HfZrO3Te, two-dimensional (2D) nanosheet, uniaxial ε = +2% along the shortest lattice translation by HSE06@PBE → computed band gap Eg 1.14 eV